Calculated properties

According to PBEsol, LiMgHgBi in F-43m has a bulk modulus of 43 GPa. At the PBEsol level, Zn4GeSe5 in I4 shows a bulk modulus of 64 GPa. At the MACE-MPA-0 (machine-learned potential) level, ZnVTi2 in P4/mmm, #123 shows a bulk modulus of 99 GPa. At the PBEsol level, Bi2Ca2Ba in P-3m1, #164 shows a bulk modulus of 29 GPa. According to MACE-MPA-0 (machine-learned potential), SrBaGe2O6 in Fm-3m, #225 has a bulk modulus of 162 GPa. According to SevenNet-0 (machine-learned potential), ScGa2AsS3 in Cm, #8 has a bulk modulus of 28 GPa. At the PBEsol level, RbNaMg2P2 in P4mm shows a bulk modulus of 25 GPa. At the PET-OMat-S (machine-learned potential) level, InHf5 in P-62m, #189 shows a bulk modulus of 106 GPa. At the PBEsol level, BaCa3Ir2Ag2N2 in Fmmm shows a bulk modulus of 81 GPa. According to PET-OMat-S (machine-learned potential), AuGeP in P3m1, #156 has a bulk modulus of 98 GPa. At the PET-OMat-S (machine-learned potential) level, NiPtMo2 in Pmm2, #25 shows a bulk modulus of 245 GPa. According to PBEsol, CuAuRb2Se2 in C2/m, #12 has a bulk modulus of 17 GPa. At the PBE0 level, Zn3Be2S4Se in I-4m2, #119 shows a bulk modulus of 81 GPa. According to PBEsol, In2Ti6CN in Fm-3m, #225 has a bulk modulus of 164 GPa. At the PBEsol level, Y4Te3Se4 in C2/m shows a bulk modulus of 49 GPa. According to rVV10, W2Se2STe in Cm, #8 has a bulk modulus of 49 GPa. According to PBEsol, AgSrI3Br3 in P1, #1 has a bulk modulus of 10 GPa. According to PBEsol, LuAcSe3 in Cmcm, #63 has a bulk modulus of 66 GPa. According to PET-MAD-S 1.6+D3(BJ) (machine-learned potential), BTeF in Amm2, #38 has a bulk modulus of 16 GPa. According to SOGGA, RhAgS2 in R-3m, #166 has a bulk modulus of 107 GPa. At the MACE-MPA-0+D3(BJ) (machine-learned potential) level, Cd2Ca3SrO6 in C2, #5 shows a bulk modulus of 109 GPa. At the PBEsol level, NiV in P21/m, #11 shows a bulk modulus of 226 GPa. According to HSE06, AlYLaCd in F-43m, #216 has a bulk modulus of 57 GPa. At the PBEsol level, Nb3Ta2CN4 in P3m1, #156 shows a bulk modulus of 335 GPa.